Simulation summary

Calculations on intermetallic Fe2Pt3PdNi2 (space group Pmm2) with SevenNet-0 (machine-learned potential) yield a shear modulus (Hill average) of 58.37 GPa and a Young's modulus (Hill average) of 158.0 GPa.
Calculations on ordered HgTe0.5Se0.5 (space group P3m1) (3/3 SL) with WC yield a calculated band gap of 0.00 eV.
With PBE+D3(BJ), we obtain for a freestanding sheet of tin sulfide SnS2 (two stacked monolayers, same orientation, sulfur above deeper-lying sulfur) an ionization potential of 6.73 eV.
Calculations on intermetallic Fe2NiPt (space group Pmmm) with EAM (force field) yield a shear modulus (Hill average) of 42.87 GPa, a Young's modulus (Hill average) of 118.5 GPa and a highest zone-centre vibration of the computed cell of 279.8 cm⁻¹.